## zinc oxide in F-43m, #216, +1.5% biaxial strain in the (001) plane
r2SCAN+rVV10 results
energy relative to the unstrained structure: 1.611 meV/atom
⟨σ∥⟩ (tension positive): 1.369 GPa